Simulation summary

compound & space group & method & highest Gamma-point phonon wavenumber of the calculated cell [1/cm] \\
\hline
orthorhombic ZrSnSe4 & Cmmm & PET-OMat-S (machine-learned potential) & 221.4 \\